{"formula": "TaNb₂N₃", "sg": "P-3m1", "xc": "DFT (PBE)", "remark": "doubtful: it includes the strain energy of another functional's geometry", "formation energy [eV/atom]": -0.98}